Computed values

According to r²SCAN with HSE06 band edges, Fe on La's site in hexagonal La2O3 (space group P-3m1) (remark: less sure for a partly filled d or f shell; r2SCAN misplaces the host's 4f levels; a charge may not be stable; the host's gap may be too narrow; this method missed its lab check) has a (3+/2+) thermodynamic transition level above the valence band edge of 0.87 eV, a (3+/2+) thermodynamic transition level below the conduction band edge of 4.42 eV, a (2+/+) thermodynamic transition level above the valence band edge of 0.98 eV, a (2+/+) thermodynamic transition level below the conduction band edge of 4.30 eV, a (+/0) thermodynamic transition level above the valence band edge of 0.98 eV and a donor ionization energy (+/0) of 4.30 eV. According to ωB97X-D3(BJ), the transition state of the gas-phase ligand exchange Ir(hfac)(CO)2 + BH3 → IrH(CO)2 + BH2OC(CF3)(CHC(CF3)(O)) (singlet path, step 2 of 2; hfac: hexafluoroacetylacetonate) has an imaginary-mode wavenumber (magnitude) of 266 cm^-1, an Ir–B distance for the extra bond between the two reactants of 2.33 angstrom, an Ir-B MBO (additional reactant–reactant bond) of 0.56 and a total Hirshfeld charge of the reactant 1 fragment of 0.14 e. At the harmonic transition-state theory on RPBE//rev-vdW-DF2 level, MoO₂Cl₂(ads) → MoOCl₂(ads) + O(ads) on Mo₃Si(110) (Si termination, Mo precoverage 17.7 nm⁻²) (1.35 nm² cell) (remark: an adsorbed state may be short-lived; it may split as it lands; the barrier may be far too high, as the path may not begin at the reactant's lowest pose; may be too fast, as any rise to the separated fragments isn't counted) shows a lg(k_fwd/s⁻¹) at 200 °C of 5.7, a lg(k_fwd/s⁻¹) at 300 °C of 6.9 and a lg(k_fwd/s⁻¹) at 400 °C of 7.8. At the r²SCAN+rVV10 level, the band of the C-H stretch of CH3 bonded to N (mixed with the antisymmetric C-H stretch of CH3 bonded to N; the higher in wavenumber of 2 such; 2 modes per cell) at the reacting site after the step SiMe3(NMe2) → SiMe3* + NMe2* on pristine Al(111) slab (1.1 nm² cell) (remark: such values missed their lab check in r2SCAN+rVV10; the product may have lower forms) shows a ν̃_harm of the band's lowest-wavenumber component of 2963 cm^-1 and a max. harmonic freq. in the band of 2969 cm^-1. At the LAK on r²SCAN geometries level, an O atom (bonded to 3 Ga; 3.61 Å from the defect) at interstitial H (charge -1; as a hydroxyl; nearest metals Ga at 2.4 Å, Ga at 2.4 Å, Ga at 2.5 Å, Ga at 3.0 Å and Ga at 3.2 Å) in Ga₂O₃ in the amorphous state (remark: such values missed their lab check; a learned potential made the glass; metals trap two of the electrons) shows a ¹⁷O QCC (C_Q) of 5.13 MHz. According to r²SCAN on HSE06 geometries, a complex of Na incorporated on the Sr sublattice and Sc incorporated on the Ti sublattice (Na_{Sr}–Sc_{Ti}) in antiferrodistortive strontium titanate (charge -1, spin 1/2, about C1 symmetry, nucleus: Sc with 6 O at 2.03 to 2.09 Å, part of the defect, 4.32 Å from the atom with the most spin) (remark: not checked against measurements; this charge is never the stable one; some of the distortion may be the host's own) has a scandium-45 quadrupole coupling constant (QCC) of 5.45 MHz. According to r2SCAN, Pt interstitial migration in cubic scandium oxide (space group #206) (path: the lowest for long-range travel, charge +2) (remark: a rival form or path lies close; not checked against measurements) has a lowest principal value of the migration dipole tensor, P_saddle − ⟨P_ground⟩ with the ground state averaged over its orientations (positive when it dilates the lattice) of -2.8 eV, a middle eigenvalue of ΔP = P_saddle − ⟨P_ground state⟩, with ⟨ ⟩ the average over orientations (positive for lattice expansion) of 8.5 eV and a largest eigenvalue of ΔPij = Pij(saddle) − ⟨Pij(ground state)⟩ averaged over orientations (positive for lattice expansion) of 14.5 eV. According to LDA, tetragonal ZrO₂ (P42/nmc) with cation sites 3.12% occupied by Mg and O sites 1.56% vacant for compensation and 3.12% vacant uncompensated (stress-free, one quasi-random Zr31MgO61 cell) (remark: the same calculation in r2SCAN+rVV10 missed its lab check) has a ΔE relative to the polar Pca2_1 phase of -5.9 meV per formula unit.